[r²SCAN+SOC] potassium neptunium oxide (KNpO4) (P2_1/c, no. 14): spin-orbit-induced spin splitting in the valence band = 0.00 meV, valence-band spin-splitting coefficient α = 0.00 eV Å, conduction band spin-splitting energy = 0.00 meV, k-linear conduction-band spin-splitting coefficient = 0.00 eV Å
[r²SCAN+SOC] potassium barium niobium oxide (K2BaNb2O7) (I4/mmm, no. 139): spin-orbit-induced spin splitting in the valence band = 0.00 meV, valence-band spin-splitting coefficient α = 0.00 eV Å, conduction band spin-splitting energy = 0.00 meV, k-linear conduction-band spin-splitting coefficient = 0.00 eV Å
[r²SCAN+SOC] C5H5N2NaO4 (P-1, no. 2): spin-orbit-induced spin splitting in the valence band = 0.00 meV, valence-band spin-splitting coefficient α = 0.00 eV Å, conduction band spin-splitting energy = 0.00 meV, k-linear conduction-band spin-splitting coefficient = 0.00 eV Å
[r²SCAN+SOC] KNaAgSb (P21/m): spin-orbit-induced spin splitting in the valence band = 0.00 meV, valence-band spin-splitting coefficient α = 0.00 eV Å, conduction band spin-splitting energy = 0.00 meV, k-linear conduction-band spin-splitting coefficient = 0.00 eV Å